{"compound": "Li1 Pd1 Sn1 Y1", "space_group": "No. 216", "method": "PBEsol", "volume [Å³/atom]": 18}
{"compound": "Cu2 Mg1 Se4 Si1", "space_group": "No. 121", "method": "PBEsol", "calculated band gap [eV]": 0.8}
{"compound": "Ca6PtAg", "space_group": "Amm2", "system": "+2.25% uniaxial strain along [010]", "method": "PET-OMAD-S (machine-learned potential)", "lowest optical phonon at the zone centre (negative if imaginary) [cm⁻¹]": 54.46}
{"compound": "Ag1 Cu3 Mg1 Sc1", "space_group": "No. 160", "method": "HSE06", "calculated band gap [eV]": 0.0}
{"compound": "Mg1 O1", "system": "+4.5% shear strain between [001] and [110]", "method": "r²SCAN+D3(BJ)", "calculated band gap [eV]": 5.6, "expt.": "unstrained Mg1 O1 (Fm-3m): band gap = 7.8 eV (direct)"}
{"compound": "Bi1 O4 P4 Sb3", "space_group": "No. 1", "method": "MACE-MPA-0+D3(BJ) (machine-learned potential)", "remark": "without LO-TO splitting", "highest zone-center phonon [cm-1]": 866}
{"compound": "Ag2 Be1 Se4 Ti1", "space_group": "No. 121", "method": "r²SCAN+D3(BJ)", "remark": "doubtful", "static dielectric constant": 12}
{"compound": "Ca2 Te3 Zn1", "space_group": "No. 164", "method": "PET-MAD-S 1.6 (machine-learned potential)", "lowest optical phonon at the zone centre (negative if imaginary) [cm⁻¹]": 40.03}
{"compound": "Ag1 Br1 I2 Sr1", "space_group": "No. 5", "method": "r2SCAN", "formation energy [eV/atom]": -1.5}
{"compound": "Pb3 S1 Te3 Zn1", "space_group": "No. 38", "method": "WC", "calculated band gap [eV]": 0.7}
{"compound": "Al3 As1 B1 P3", "space_group": "No. 25", "system": "+0.75% biaxial strain in the (001) plane", "method": "r2SCAN", "energy relative to the unstrained cell [meV/atom]": 1.060, "mean in-plane stress, positive in tension [GPa]": 1.198}
{"compound": "In5AlN5As", "space_group": "P3m1", "method": "PBEsol", "elastic constant C33 [GPa]": 216.1, "elastic constant C44 [GPa]": 18.97, "Poisson's ratio (Hill average)": 0.368, "Vickers hardness (empirical estimate) [GPa]": 5.076, "longitudinal speed of sound in a polycrystal [km/s]": 5.029, "transverse speed of sound in a polycrystal [km/s]": 2.300}
{"compound": "Ba2 Br1 C1 I1 N2", "space_group": "No. 8", "method": "r2SCAN", "remark": "without LO-TO splitting", "highest zone-center phonon [cm-1]": 2000}
{"compound": "Au2 Ga1 Ti1", "space_group": "No. 194", "method": "HSE06", "volume [Å³/atom]": 17}
{"compound": "Ca1 Co1 La1 Ni1", "space_group": "No. 38", "method": "r2SCAN", "formation energy [eV/atom]": 0.0}
{"compound": "TiHfAu", "space_group": "P-3m1", "method": "PBEsol", "remark": "doubtful", "resistivity at 300 K [μΩ cm]": 100}
{"compound": "anti-rutile Ti2N", "method": "HSE06", "remark": "without LO-TO splitting", "highest zone-center phonon [cm-1]": 662}
{"compound": "B1 Ca2 H1 N2", "space_group": "No. 166", "method": "PET-MAD-S 1.6 (machine-learned potential)", "bulk modulus [GPa]": 46}
{"compound": "Al1 Ga1 N4 Sc2", "space_group": "No. 10", "method": "r2SCAN", "remark": "doubtful", "electron effective mass [m_e]": 0.44}
{"compound": "Co1 Mo1", "space_group": "No. 123", "system": "+2% biaxial strain in the (001) plane", "method": "PET-OMat-S (machine-learned potential)", "volume [Å³/atom]": 13}
{"compound": "HgAlSI", "space_group": "P3m1", "method": "PET-MAD-S 1.6+D3(BJ) (machine-learned potential)", "bulk modulus [GPa]": 24}
{"compound": "MoNi3", "space_group": "R-3m", "method": "EAM (force field)", "remark": "without LO-TO splitting", "highest zone-center phonon [cm-1]": 285}
{"compound": "Al3 As3 In2 P2", "space_group": "No. 160", "system": "+1% biaxial strain in the (0001) plane", "method": "r2SCAN", "lattice constant a [Å]": 4.122, "lattice constant c [Å]": 49.64, "density [g/cm³]": 4.074, "mean distance to the nearest neighbour [Å]": 2.444, "shortest distance from As to its first shell of neighbours [Å]": 2.462, "longest distance from As to its first shell of neighbours [Å]": 2.643}
{"compound": "Al3 Pd2 Y1", "space_group": "No. 191", "method": "PET-OMat-S (machine-learned potential)", "lowest optical phonon at the zone centre (negative if imaginary) [cm⁻¹]": 95.78}
{"compound": "Na2SiSeO6", "space_group": "R3", "system": "on the lattice of Na2SiTeO6", "method": "PBEsol", "lowest optical phonon at the zone centre (negative if imaginary) [cm⁻¹]": 172.7, "mean electronic relative permittivity": 3.505, "long-wavelength refractive index (mean over directions)": 1.872, "birefringence (extraordinary less ordinary index)": -0.319}
{"compound": "La1 Pt1 Sn3", "space_group": "No. 107", "method": "HSE06", "lowest optical phonon at the zone centre (negative if imaginary) [cm⁻¹]": 51.41}
{"compound": "Pd1 V8", "space_group": "No. 139", "method": "r2SCAN", "density of states within about 0.2 eV of the Fermi level [states/eV per atom]": 1.007}
{"compound": "HfZrMoAu", "space_group": "P4mm", "method": "vdW-DF3-opt1", "density of states within about 0.2 eV of the Fermi level [states/eV per atom]": 0.746, "mean Fermi velocity [10⁵ m/s]": 4.151}
{"compound": "Be1 Cd1 Hg2 Te4", "space_group": "No. 82", "method": "r²SCAN+D3(BJ)-ATM", "electron effective mass [m_e]": 0.08}
{"compound": "K2MgBrClI2", "space_group": "Immm", "method": "SevenNet-0 (machine-learned potential)", "elastic Debye temperature [K]": 150.5}
{"compound": "O4 Sr3 V1", "space_group": "No. 13", "method": "HSE06", "mean distance from the Sr site to its 6 nearest neighbours [Å]": 2.520}
{"compound": "Ge5 S1 Se3 Te1", "space_group": "No. 160", "system": "-0.5% biaxial strain in the (0001) plane", "method": "PBEsol", "remark": "doubtful: it relaxed to a cell whose proportions differ from the given one's by over 8%", "lowest optical phonon at the zone centre (negative if imaginary) [cm⁻¹]": 45.23}